First-principles data

PBEsol0 gives BiLaBaCl8 in C2 a calculated VBM–CBM gap of 5.05 eV.
Experimentally, Pt (Fm-3m) has a C11 of 346.7 GPa (fcc, 298 K), a C12 of 250.7 GPa (single crystal, 300 K) and a C44 of 76.5 GPa (single crystal, 300 K). GFN1-xTB (tight binding) gives platinum (Pt) in Fm-3m an elastic tensor component C11 of 198.6 GPa, an elastic tensor component C12 of 188.8 GPa and an elastic tensor component C44 of -15.36 GPa.